DFT results

formula & symmetry & method & result \\
\hline
tetragonal ZrAgBi intermetallic & #129 & rev-vdW-DF2 & formation energy from the elements -0.08 eV atom⁻¹ \\
cubic lithium hafnium nitride LiHf$_3$N$_4$ & #221 & r2SCAN & polarised reflectance contrast ΔR at 633 nm 0 points; ⟨ε$_2$^inter⟩ (λ = 800–2500 nm) 0.0; mean absorption cross section per unit volume of a small sphere in water at wavelengths from 700 to 1350 nm 34.6 μm² per μm³; mean absorption cross section per unit volume of a small sphere in water at wavelengths from 400 to 700 nm 6.0 μm² per μm³ \\